Calculations on the reaction O-H* + O-SiH2(NEt2)* → (O)2SiH2* + HNEt2 (later ligand exchange; following O-H* + SiH2(NEt2)2 → O-SiH2(NEt2)* + HNEt2; the grafted Si is bonded to one O of the surface) on α-cristobalite SiO2(101) with 4.9 single silanols per nm² (1.63 nm² cell) with HSE06-D3(BJ)//r2SCAN+rVV10 with a ωB97M-V cluster correction (remark: not checked against measurements) yield a reaction energy (to the separated products) of 0.23 eV, a reaction energy (to the adsorbed products, before desorption) of -0.05 eV and a desorption energy of the gaseous product of 0.28 eV.
Calculations on the reaction GeH4(g) + H* → GeH3* + H2(g) (exchange with a surface group; the molecule's Ge atom gives one of its own H atoms to the leaving group, and takes the surface's) at a surface Sn atom next to Ge on Ge(001) surface with a 2×1 surface unit cell and H termination (2.56 nm² simulation cell) with ωB97M-V//r2SCAN+rVV10 (remark: not checked against measurements; the path's product lies well above the lowest) yield a reaction energy (from the separated reactants to the separated products) of 0.78 eV, a reaction energy (from the separated reactants to the adsorbed products, before desorption) of 0.69 eV and a desorption energy of the gaseous product of 0.08 eV.
Calculations on the reaction CH3C(CH)(CH3)NH2* + O* → CH3C(C)(CH3)NH2* + OH* on W(110) with rev-vdW-DF2 (remark: not checked against measurements) yield a reaction energy (each species adsorbed separately) of 0.57 eV.
With r2SCAN+rVV10//rev-vdW-DF2, we obtain for the elementary step *CH3CH2OH → *CH3CHOH + *H on Ir(111) in the presence of 1.9 adsorbed MeCp per nm² (periodic surface cell of 1.61 square nanometres) (remark: not checked against measurements) a reaction energy (each species adsorbed separately) of -0.29 eV.
Calculations on the reaction Cu(vtms)* → Cu* + vtms* on Al/Cu-terminated η2-CuAl(001) (axes b < c < a) (vtms: vinyltrimethylsilane, SiC5H12) with rev-vdW-DF2 (remark: this method puts whole depositions too far uphill) yield a reaction energy (each species adsorbed separately) of -0.12 eV.
With optB88-vdW//rev-vdW-DF2, we obtain for the reaction MoO(acac)2(OH)* → MoO2(acac)2* + H* on Mo(111) (acac: acetylacetonate) (remark: this method puts whole depositions too far uphill; close to its periodic image, so may depend on the cell's size) a reaction energy (each species adsorbed separately) of 0.24 eV.
Calculations on H loss from Hf(CH3)* to give Hf(CH2)* and H* on the Si-terminated (210) facet of HfSi (axis convention b < c < a) with rev-vdW-DF2 (remark: this method puts whole depositions too far uphill) yield a reaction energy (each species adsorbed separately) of 0.52 eV.
Calculations on the ligand transfer F* + SnCl4 → Cl* + SnFCl3, which hands Cl to a top Zr atom (originally bonded to 5 F and 3 O) on fluorinated monoclinic ZrO2(-111) surface at a F coverage of 18.0 nm⁻² (in-plane supercell area: 1.33 nm2) with ωB97M-V//r2SCAN+rVV10 (remark: not checked against measurements; the ligand ends on another atom; the starting site has a lower form; the surface is metastable, as it has a lower form) yield a reaction energy (from the separated reactants to the separated products) of 0.67 eV and a desorption energy of the gaseous product of 0.73 eV.
With RPBE//rev-vdW-DF2, we obtain for the reaction of adsorbed Al(CH3)3Cl with adsorbed ZrCl3 to adsorbed Al(CH3)2Cl and adsorbed Zr(CH3)Cl3 on Al-terminated D0₂₃-ZrAl3(110) (remark: this method puts whole depositions too far uphill) a reaction energy (each species adsorbed separately) of -0.74 eV.
Calculations on the reaction B-N + HBr → B-Br + H-N of one molecule with one B-N bond in Si28B24N54C8H10 model of amorphous SiBCN with 8 at.% hydrogen (at one 1.47 Å bond selected for low product energy, attacked B coordinated by 3 N, leaving N by 3 B, B–N–B angles of 96° and 118° to the breaking bond) with PBE0-D3(BJ) on r2SCAN+rVV10 geometries (remark: the same calculation in r2SCAN+rVV10 missed its lab check on reaction energies; the glass is a bond-switching model; this glass's gap and easiest reactions may be those of defects; the attacked bond doesn't fully break) yield a reaction energy (from the free gas and the empty glass, negative if favourable) of -2.14 eV.
With RPBE//rev-vdW-DF2, we obtain for the reaction SiH3SiH2SiH2* → SiH2SiH2* + SiH3* on Sc/Si-terminated ScSi(010) (axes c < a < b) (remark: not checked against measurements; an adsorbate has partly split) a reaction energy (each species adsorbed separately) of -0.80 eV.
Calculations on the reaction TiCp2* → Ti(cyclo[CCHCHCHCH])(Cp)* + H* on Si/Ti-terminated C54-TiSi2(131) (axes a < b < c) with optB88-vdW//rev-vdW-DF2 (remark: this method puts whole depositions too far uphill; an adsorbate's ring lies on the surface, and has nearly left its metal) yield a reaction energy (each species adsorbed separately) of 0.02 eV.